Computed values

According to EAM (force field), sigma-phase Ta2Al (+1% [100] uniaxial strain) has an E_strained − E_unstrained of 0.833 meV atom⁻¹ and a tension-positive uniaxial stress of 1.467 GPa.